First-principles data

We ran DFT-r2SCAN on the Ca-Ni-Zn compound Ca3Ni2Zn3 (#62) and found that its mean Bader charge (Ca) is 1.32 e, its mean Bader charge (Ni) is -0.99 e and its mean Bader charge (Zn) is -0.66 e.